Crystal & Symmetry & Theory & Result \\
\hline
Ca2MgIr3Ge4 & P-4m2 & DFT-r2SCAN & mean Bader basin volume (Ca) 13.4 Å³; mean Bader basin volume (Mg) 5.8 Å³; mean Bader basin volume (Ir) 26.0 Å³; mean Bader basin volume (Ge) 18.9 Å³ \\
Cr3Ru & P4/mmm & DFT-r2SCAN & mean Bader basin volume (Cr) 11.5 Å³; mean Bader basin volume (Ru) 17.2 Å³ \\
CaMn2O4 & Cmcm & r2SCAN+U & mean Bader basin volume (Ca) 10.6 Å³; mean Bader basin volume (Mn) 8.0 Å³; mean Bader basin volume (O) 12.0 Å³ \\
Sc4RhPt2Zn & R-3m & DFT-r2SCAN & mean Bader basin volume (Sc) 10.5 Å³; mean Bader basin volume (Rh) 23.2 Å³; mean Bader basin volume (Pt) 28.0 Å³; mean Bader basin volume (Zn) 19.4 Å³ \\
AgZnRuF6 & P-31c & DFT-r2SCAN & mean Bader basin volume (Ag) 20.2 Å³; mean Bader basin volume (Zn) 8.9 Å³; mean Bader basin volume (Ru) 12.5 Å³; mean Bader basin volume (F) 14.3 Å³ \\
MnNi3 & P63/mmc & DFT-r2SCAN & mean Bader basin volume (Mn) 10.2 Å³; mean Bader basin volume (Ni) 11.6 Å³ \\
Zr3Ga3Al & C2/m & DFT-r2SCAN & mean Bader basin volume (Zr) 16.5 Å³; mean Bader basin volume (Ga) 22.6 Å³; mean Bader basin volume (Al) 12.6 Å³ \\
Al8SbAs7 & F-43m & DFT-r2SCAN & mean Bader basin volume (Al) 7.7 Å³; mean Bader basin volume (Sb) 44.3 Å³; mean Bader basin volume (As) 39.0 Å³ \\
Y2CuP2O & C2/m & DFT-r2SCAN & mean Bader basin volume (Y) 13.9 Å³; mean Bader basin volume (Cu) 13.6 Å³; mean Bader basin volume (P) 24.7 Å³; mean Bader basin volume (O) 13.7 Å³ \\
BaAuAlGe2 & I4mm & DFT-r2SCAN & mean Bader basin volume (Ba) 25.3 Å³; mean Bader basin volume (Au) 28.1 Å³; mean Bader basin volume (Al) 11.7 Å³; mean Bader basin volume (Ge) 24.2 Å³ \\
MgPt12B4 & Im-3 & DFT-r2SCAN & mean Bader basin volume (Mg) 5.2 Å³; mean Bader basin volume (Pt) 17.8 Å³; mean Bader basin volume (B) 5.1 Å³ \\
Ca8RhAu2 & C2/m & DFT-r2SCAN & mean Bader basin volume (Ca) 23.4 Å³; mean Bader basin volume (Rh) 53.7 Å³; mean Bader basin volume (Au) 57.2 Å³ \\
CoZnAs & P4/nmm & DFT-r2SCAN & mean Bader basin volume (Co) 11.1 Å³; mean Bader basin volume (Zn) 12.4 Å³; mean Bader basin volume (As) 18.9 Å³ \\
gallium mononitride & P42/mnm & DFT-r2SCAN & mean Bader basin volume (Ga) 9.6 Å³; mean Bader basin volume (N) 14.2 Å³ \\
RbSH·H2O & Cmc21 & r2SCAN+rVV10 & mean Bader basin volume (Rb) 28.6 Å³; mean Bader basin volume (O) 21.5 Å³; mean Bader basin volume (H) 3.4 Å³; mean Bader basin volume (S) 34.3 Å³ \\
LaAs2 & I41/amd & DFT-r2SCAN & mean Bader basin volume (La) 21.7 Å³; mean Bader basin volume (As) 26.3 Å³ \\
Ca2Pd9Sn3 & Cmcm & DFT-r2SCAN & mean Bader basin volume (Ca) 13.4 Å³; mean Bader basin volume (Pd) 19.5 Å³; mean Bader basin volume (Sn) 18.1 Å³ \\
Ca4Mg3Au & P4/mmm & DFT-r2SCAN & mean Bader basin volume (Ca) 17.1 Å³; mean Bader basin volume (Mg) 41.6 Å³; mean Bader basin volume (Au) 39.1 Å³ \\
La4NiGe & C2/c & DFT-r2SCAN & mean Bader basin volume (La) 30.0 Å³; mean Bader basin volume (Ni) 23.4 Å³; mean Bader basin volume (Ge) 34.9 Å³ \\
MgGa2Cl6 & C2/c & r2SCAN+rVV10 & mean Bader basin volume (Mg) 5.8 Å³; mean Bader basin volume (Ga) 15.1 Å³; mean Bader basin volume (Cl) 31.6 Å³ \\
Pt2Au2Zn3 & C2/m & DFT-r2SCAN & mean Bader basin volume (Pt) 19.9 Å³; mean Bader basin volume (Au) 19.6 Å³; mean Bader basin volume (Zn) 11.2 Å³ \\
Tb3Co2Ge4 & C2/m & DFT-r2SCAN & mean Bader basin volume (Tb) 17.2 Å³; mean Bader basin volume (Co) 14.6 Å³; mean Bader basin volume (Ge) 22.2 Å³ \\
CoRuGa2 & P4/mmm & DFT-r2SCAN & mean Bader basin volume (Co) 12.2 Å³; mean Bader basin volume (Ru) 15.9 Å³; mean Bader basin volume (Ga) 11.2 Å³ \\
BaInAl & C2/m & DFT-r2SCAN & mean Bader basin volume (Ba) 29.2 Å³; mean Bader basin volume (In) 34.0 Å³; mean Bader basin volume (Al) 26.6 Å³ \\